Relaxed structures from a DFT study of the reaction SiH4* + I* → SiH3* + HI* on Si-terminated tetragonal MoSi2(112) precovered with 5.6 I per nm²

They can include metastable forms and reference structures, such as a clean host or a free molecule. Learned potentials proposed many of the starting structures, and made any amorphous part.

A slab (I7Mo24Si60), relaxed in rev-vdW-DF2 with the first 48 atoms held:
91
Lattice="12.8556 0 0 -3.222 9.6417 0 0 0 27.5" pbc="T T F"
Si 3.178 3.18 6
Si 9.606 3.18 6
Si -0.039 6.394 6
Si 6.389 6.394 6
Si 3.172 9.608 6
Si 9.6 9.608 6
Si 5.609 2.397 6.673
Si 12.036 2.397 6.673
Si 2.392 5.611 6.673
Si 8.82 5.611 6.673
Si -0.825 8.825 6.673
Si 5.603 8.825 6.673
Mo 1.581 1.583 7.321
Mo 8.009 1.583 7.321
Mo 4.793 4.797 7.321
Mo 11.22 4.797 7.321
Mo 1.576 8.011 7.321
Mo 8.004 8.011 7.321
Si 3.982 0.769 7.968
Si 10.41 0.769 7.968
Si 0.765 3.983 7.968
Si 7.193 3.983 7.968
Si 3.977 7.197 7.968
Si 10.404 7.197 7.968
Si 3.196 3.199 8.641
Si 9.624 3.199 8.641
Si -0.02 6.413 8.641
Si 6.407 6.413 8.641
Si 3.191 9.627 8.641
Si 9.619 9.627 8.641
Mo 5.597 2.385 9.289
Mo 12.024 2.385 9.289
Mo 2.38 5.599 9.289
Mo 8.808 5.599 9.289
Mo -0.836 8.813 9.289
Mo 5.591 8.813 9.289
Si 1.57 1.571 9.937
Si 7.997 1.571 9.937
Si 4.781 4.785 9.937
Si 11.209 4.785 9.937
Si 1.564 7.999 9.937
Si 7.992 7.999 9.937
Si 4 0.787 10.609
Si 10.428 0.787 10.609
Si 0.784 4.001 10.609
Si 7.212 4.001 10.609
Si 3.995 7.215 10.609
Si 10.423 7.215 10.609
Mo 3.17 3.196 11.262
Mo 9.631 3.198 11.258
Mo -0.015 6.394 11.277
Mo 6.41 6.415 11.259
Mo 3.182 9.618 11.255
Mo 9.617 9.616 11.268
Si -0.78 2.393 11.821
Si 5.605 2.405 11.858
Si 2.385 5.611 11.879
Si 8.828 5.626 11.864
Si 5.607 8.824 11.851
Si -0.838 8.829 11.978
Si 1.646 7.985 12.586
Si 7.983 1.566 12.702
Si 4.808 4.786 12.709
Si 11.198 4.81 12.72
Si 1.617 1.594 12.779
Si 7.983 8.006 12.763
Mo 10.399 0.801 13.115
Mo 7.213 4.009 13.121
Mo 4.037 7.229 13.127
Mo 4.069 0.801 13.154
Mo 10.4 7.172 13.181
Mo 0.811 4.051 13.275
Si 12.712 0.211 13.791
Si 3.275 3.106 13.841
Si 9.483 3.178 13.844
Si -0.059 6.402 13.85
Si 6.391 6.365 13.856
Si 3.217 9.557 13.852
Si 11.745 2.636 14.248
Si 5.9 2.283 14.467
Si 2.919 5.413 14.479
Si 8.811 5.607 14.471
Si 5.726 8.812 14.455
Si 0.399 8.605 14.733
I -2.531 8.547 15.79
I 0.264 3.392 16.215
I 6.109 2.158 16.947
I 3.447 5.16 16.938
I 8.886 5.288 16.978
I 5.915 8.788 16.951
I 1.073 8.225 17.112
